1. Mn₃TcTh₂ (space group R3̄m, #166): r2SCAN formation enthalpy -0.07 eV per atom
2. cubic Laves phase LaNi₂: r2SCAN ρ 8.71 g/cm3, ΔE vs. competing phases 25 meV/atom, cohesive energy 4.66 eV per atom, DOS(EF) 0.50 per eV per atom
3. Bi₃InSe₆ (space group P2₁/m, #11): r2SCAN+rVV10 formation enthalpy -0.47 eV per atom
4. CaO₁₂W₄ (space group Im3̄m, #229): r2SCAN atomic volume 13.2 Å^3/atom